Calculated properties

When the (311) face of BaCo2F6 (Fm-3m) is calculated with r2SCAN meta-GGA, the γ_surf is 0.6 J m-2.
We ran r2SCAN meta-GGA on the (001) surface of SrTi8NbGa26AlO5 (I4mm) and found that its γ_surf is 0.4 J m-2.
We ran r2SCAN meta-GGA on the (01-18) face of ordered WTe0.5Se1.5 (R3m) (remark: may be polar) and found that its γ_surf is 0.4 J m-2.
When the (21-30) surface of CeThO4 (P63mc) is calculated with r²SCAN+rVV10, the γ_surf is 1.3 J m-2.
We ran r2SCAN meta-GGA on the (110) face of Ti2FePd (Fm-3m) and found that its γ_surf is 1.8 J m-2.
When the (201) face of ordered Ba0.5Sr0.5HfO3 (P4/mmm) is calculated with r2SCAN meta-GGA, the γ_surf is 1.4 J m-2.
We ran r2SCAN meta-GGA on the (101) surface of ZrIrSi (Pnma) and found that its γ_surf is 2.2 J m-2.
When the (31-1) face of Ta3O6N (Cc) is calculated with r²SCAN+rVV10, the γ_surf is 1.4 J m-2.
We ran r2SCAN meta-GGA on the (111) surface of Ba2PbMoO6 (Cmc21) and found that its γ_surf is 0.3 J m-2.
When the (210) face of ScTiTaOs4Al (P4/mmm) is calculated with DFT (PBEsol), the γ_surf is 3.2 J m-2.
We ran r²SCAN+rVV10 on the (01-1) face of Rb2Bi6O3S6Cl2 (P-1) and found that its γ_surf is 0.4 J m-2.
When the (11-20) face of Ir4Cu2Ga9 (P31m) is calculated with r2SCAN meta-GGA, the γ_surf is 1.2 J m-2.
When the (111) surface of MgV2O6 (C2/m) is calculated with r2SCAN meta-GGA, the γ_surf is 0.6 J m-2.
When the (111) face of SiTe2 (Fdd2) is calculated with r²SCAN+rVV10, the γ_surf is 0.2 J m-2.
When the (201) surface of Pt3Ag2Au4 (C2/m) is calculated with r²SCAN+rVV10, the γ_surf is 1.5 J m-2.
We ran r²SCAN+rVV10 on the (11-21) surface of Ba2La3Pd9P7 (P-6) and found that its γ_surf is 1.1 J m-2.
We ran r2SCAN meta-GGA on the (001) face of ordered In1.5Ga0.5S3 (I4_1/amd) (another cut) and found that its γ_surf is 0.4 J m-2.
When the (021) face of LiPaO3 (C222_1) is calculated with r²SCAN+rVV10, the γ_surf is 0.7 J m-2.
We ran DFT (PBEsol) on the (001) face of ZrTaN3 (Cmcm) and found that its γ_surf is 1.6 J m-2.
We ran r2SCAN meta-GGA on the (100) face of Ni8PdPt3Ir4O32 (P2) and found that its γ_surf is 1.4 J m-2.
We ran r2SCAN meta-GGA on the (111) face of L12 PtAu3 and found that its γ_surf is 1.1 J m-2.
When the (001) surface of Tl2CuVSe4 (Fddd) is calculated with r²SCAN+rVV10, the γ_surf is 0.2 J m-2.
We ran r²SCAN+U+rVV10 on the (01-12) face of α-Fe2O3 and found that its γ_surf is 1.6 J m-2. Experiment gives Fe2O3 (R-3c) a mean surface energy of 1.357 J/m².
When the (001) surface of Li4In6Se11 (C2) is calculated with r²SCAN+rVV10, the γ_surf is 0.6 J m-2.
We ran r2SCAN meta-GGA on the (010) face of Cu5GaSi2Se8 (P1) (remark: may be polar) and found that its γ_surf is 0.4 J m-2.
When the (170) surface of CoNi2B3 (Cmcm) is calculated with r2SCAN meta-GGA, the γ_surf is 2.4 J m-2.
We ran r2SCAN meta-GGA on the (110) face of ErNi4P2 (P4_2/mnm) (no spin) and found that its γ_surf is 1.9 J m-2.
We ran r2SCAN meta-GGA on the (110) surface of Sr2CoAlO5 (Ima2) and found that its γ_surf is 1.0 J m-2.
We ran r²SCAN+rVV10 on the (0001) face of Sc3C2Cl (P-3m1) (another cut) (remark: may be polar) and found that its γ_surf is 1.4 J m-2.
When the (12-32) face of Fe2Co (P-3m1) is calculated with r2SCAN meta-GGA, the γ_surf is 2.9 J m-2.
We ran r2SCAN meta-GGA on the (100) face of HgSi2O4 (F-43m) (remark: may be polar) and found that its γ_surf is 2.1 J m-2.
We ran r2SCAN meta-GGA on the (001) surface of Y2GeSi (P21/m) and found that its γ_surf is 1.1 J m-2.